## amorphous InGaZnO4, In atom (bonded to 4 O and 1 H; to 5 O without the defect; 1.83 Å from the defect) at an O vacancy holding one H (charge +1; as H on metal; the missing O was bonded to 3 In and 1 Zn; nearest metals Zn at 1.9 Å, In at 2.0 Å, In at 2.4 Å, In at 2.4 Å and Ga at 3.5 Å)
LAK on r2SCAN geometries results
remark: such values missed their lab check, which had only other elements; a learned potential made the glass
quadrupole coupling C_Q of ¹¹⁵In: 87 MHz